Simulation summary

## BaPtZn3 [#36], (010) face, thickness t = 12.0 Å
HISS results
work function Φ: 2.9 eV

## CaCo2P2 [#129], (100) face, thickness t = 11.5 Å
HSE06 hybrid DFT results
work function Φ: 3.8 eV

## FeCo2Ni2 [#160], (11-20) face, thickness t = 6.1 Å
r2SCAN meta-GGA results
work function Φ: 4.3 eV

## Y2PdGe [#11], (110) face, thickness t = 10.0 Å
HSEsol results
work function Φ: 4.3 eV

## V2WSi2 [#127], (100) face, thickness t = 19.3 Å
HSE06 hybrid DFT results
work function Φ: 4.7 eV

## LaPdAuSn2 [#129], (100) face, thickness t = 4.6 Å
DFT (PBEsol) results
work function Φ: 4.2 eV

## BaCa2Mg [#123], (110) face, thickness t = 5.5 Å
r2SCAN meta-GGA results
work function Φ: 2.5 eV

## molybdenum hemicarbide, (11-20)-oriented film, thickness ~10 Å, W replacing the outermost Mo atoms
vdW-DF3-opt2 results
work function Φ: 4.6 eV

## Zr4RuRh [#123], (110) face, thickness t = 6.9 Å
r2SCAN meta-GGA results
work function Φ: 3.8 eV

## La6PAs5 [C2/m], (010) surface, 6.5 Å film
GAM results
work function Φ: 3.2 eV

## Ru3Pt5 [#123], (110) face, thickness t = 3.8 Å
DFT (PBEsol) results
work function Φ: 5.6 eV

## LaIrAuAl5 [#44], (010) face, thickness t = 11.0 Å
mTASK results
work function Φ: 3.6 eV

## Sc2AsS [#166], (11-20) face, thickness t = 13.1 Å
HSE06 hybrid DFT results
work function Φ: 3.3 eV

## MoNi5 [P-62m], (10-10) surface, 3.8 Å film
HSE06 hybrid DFT results
work function Φ: 4.8 eV

## Ti2WAl [#225], (110) face, thickness t = 4.5 Å
DFT (PBEsol) results
work function Φ: 4.2 eV

## ScAuIn [#194], (11-20) face, thickness t = 9.5 Å
r2SCAN meta-GGA results
work function Φ: 4.2 eV

## CdCoOS, (100) film, about 11 Å thick (on the ordered crystal's own axes), with Zn for the outermost Cd
r2SCAN meta-GGA results
remark: doubtful: the cells may differ in a second way, such as a distortion that only some of them made, so their differences needn't come from the stated change
work function Φ: 5.2 eV

## Ir4Rh [#87], (110) face, thickness t = 12.8 Å
v2-sregTM results
work function Φ: 5.1 eV

## RhPtPd4, (001)-oriented film, around 13 Å in thickness, indices relative to the ordered structure's axes
r2SCAN meta-GGA results
work function Φ: 4.9 eV

## Sc3In2Te6 [#12], (010) face, thickness t = 12.3 Å
DFT (PBEsol) results
work function Φ: 4.9 eV

## Y2CuAs2, (11-20)-oriented film, ~8 Å thick, indexed on the ordered crystal's axes, outermost Cu replaced by Ag
DFT-LDA results
work function Φ: 3.7 eV

## Pd4Au4Ag, (100)-oriented film, ~8 Å thick, indexed on the ordered crystal's axes, outermost Au replaced by Ni
r2SCAN meta-GGA results
work function Φ: 4.5 eV

## Fe3Ga2 [#166], (10-11) face, thickness t = 6.7 Å
PBEsol+SOC results
work function Φ: 4.3 eV

## half-Heusler ZrPdGe, (110) face, thickness t = 6.5 Å
DFT (PBEsol) results
work function Φ: 4.1 eV